DFT results

With r2SCAN meta-GGA, we obtain for a (112)-oriented surface of ZrNiSi (Pnma) (spin polarization neglected) a work function φ of 4.1 eV. Calculations on trinickel boride (Pnma) with DFT (PBEsol) yield an average surface energy of the equilibrium crystal shape of 2.677 J/m², an area fraction of the dominant facet family in the Wulff shape of 12 %, a Wulff shape flatness of 1.06, a particle elongation (Gibbs–Wulff construction) of 1.02, a particle sphericity from the Wulff construction of 0.97 and a formation energy of a 5 nm nanoparticle of -0.114 eV per atom. Calculations on the (110) surface of Cu3AsS4 (Pmn21) with the study of adsorption in HSE06+D4 (starting from r2SCAN's structures) (remark: at this coverage) yield a ΔE<sub>ads</sub> of H (HSE06-D4) of 0.52 eV. Calculations on LaNiGe<sub>2</sub> (Cmcm) with r2SCAN+rVV10 yield a density of 7.45 g/cm³, an E<sub>hull</sub> (compound itself excluded from the hull) of -49 meV atom⁻¹, a cohesive energy of 5.15 eV per atom and a DOS at the Fermi level of 0.45 per eV per atom. Calculations on BaSrZnS<sub>3</sub> (Pnma) with HSE06 hybrid DFT yield a net magnetization of 0.0 μB per atom. With r2SCAN+rVV10, we obtain for InNb2S4 (Imm2) a particle elongation (Gibbs–Wulff construction) of 1.09, a Wulff shape flatness of 4.166, an area fraction of the dominant facet family in the Wulff shape of 60 %, an average surface energy of the equilibrium crystal shape of 0.44 J/m², a formation energy of a 5 nm nanoparticle of -1.036 eV per atom and a particle sphericity from the Wulff construction of 0.67. With HSE06 hybrid DFT, we obtain for La2HfSe5 (Pnma) a formation enthalpy of -2.0 eV per atom. With derived from HSE06, and from the study of self-trapping (r2SCAN, with the carrier's self-interaction removed), with any spin-orbit correction, we obtain for calcium cyanamide (R-3m) a computed band gap (including any spin-orbit correction) minus the self-trapped hole level depth of 3.95 eV. With HSE06 hybrid DFT, we obtain for alpha-bismuth tetratitanate a smallest HSE06 direct gap between the first and second conduction bands near the band edge (up to 5 eV) of 0.00 eV. Calculations on Fe<sub>5</sub>Co<sub>4</sub>Ge (R-3m) with r2SCAN meta-GGA yield a volume per atom of 11 A^3/atom. With r2SCAN+rVV10, we obtain for MnRh<sub>7</sub>Se<sub>36</sub>Cl<sub>24</sub> (P1) (remark: the magnetic order is undecided) a largest site-resolved magnetic moment of 3.60 μ_B, a magnetization of 0.03 T and a magnetic energy difference ΔE = E<sub>other</sub> − E<sub>FM</sub> (lowest-energy other order) of 0.0 meV per magnetic atom. Calculations on a (11-1)-oriented surface of CuSn<sub>2</sub>Sb<sub>3</sub> (Cc) with r2SCAN meta-GGA yield an E<sub>surf</sub> of 0.5 J/m². With r2SCAN meta-GGA, we obtain for La3SbO7 (Cmcm) a density of 6.53 g/cm³, an E<sub>hull</sub> (compound itself excluded from the hull) of -77 meV atom⁻¹ and a cohesive energy of 6.27 eV per atom. With r2SCAN meta-GGA, we obtain for SrYScTe<sub>4</sub> (P2/m) an elastic shear modulus of 22 GPa and a tensile modulus of 55 GPa. With r2SCAN+rVV10, we obtain for the (22-1) surface of HgZn2Te3 (Cc) an E<sub>surf</sub> of 0.5 J/m². With r2SCAN meta-GGA, we obtain for the (110) surface of Nb5In (C2/m) an E<sub>surf</sub> of 2.1 J/m². With r2SCAN meta-GGA, we obtain for AlSiTe (R-3m) a density of 3.61 g/cm³, an E<sub>hull</sub> (compound itself excluded from the hull) of 1 meV atom⁻¹ and a cohesive energy of 3.82 eV per atom. Calculations on ordered InSe<sub>0.5</sub>S<sub>0.5</sub> (R3m) with r2SCAN+rVV10 yield a formation enthalpy of -0.7 eV per atom. Calculations on Ta<sub>3</sub>Al (Cmcm) with DFT-LDA yield a volume per atom of 17 A^3/atom. With r2SCAN+U+rVV10, we obtain for a (011)-oriented surface of double perovskite Mn<sub>2</sub>CrSbO<sub>6</sub> (remark: about 0.9 eV more on a face of like energy) an EA (semi-local DFT) of 2.73 eV and a semilocal ionisation potential IP = E<sub>vac</sub> − E<sub>V</sub> of 5.14 eV. With r2SCAN meta-GGA, we obtain for the point defect He<sub>i</sub> in Y<sub>3</sub>IrO (Cmcm) an interstitial helium binding energy of -1.68 eV, a volume occupied by a single inserted He atom of 14.2 Å^3 and a change in total magnetic moment of the cell on adding one He atom of 0.00 μ_B. Calculations on a (110)-oriented surface of manganese (I-43m) with r2SCAN meta-GGA yield a hydrogen adsorption energy calculated with the r²SCAN functional of -0.79 eV, a sulfur adsorption energy calculated with the r²SCAN functional of -2.70 eV and an E<sub>ads</sub>(H) − E<sub>ads</sub>(S) (r2SCAN) of 1.90 eV. Calculations on a (10-11)-oriented surface of Zr<sub>2</sub>VRe<sub>3</sub> (P6<sub>3</sub>/mmc) with r2SCAN meta-GGA yield a work function φ of 3.5 eV. With RPBE, we obtain for the (01-13) surface of NaCu4S4 (P-3m1) a non-dissociative O<sub>2</sub> adsorption energy with the RPBE functional of -0.28 eV.